formula & space group & case & functional & remark & calculated maximum bandgap in the neighbourhood of the Fermi energy [eV] & calculated energy of the lowest unoccupied state relative to the highest occupied state [eV] \\
\hline
Zn5HgMg2S8 & #156 & neutral vacancy on the Zn sublattice (VZn) (site 3 of 5), 64-atom cell & r²SCAN+D4 & doubtful: the cell isn't fully relaxed & 1.388 & 0.000 \\
GaCsH4 & #62 & - & hybrid DFT (HSE06) & - & 6.152 & 6.152 \\
GaZn3ScO6 & #160 & - & HSE12 & - & 3.914 & 3.914 \\
AgRb5As2 & #166 & - & OFR2 & - & 0.692 & 0.692 \\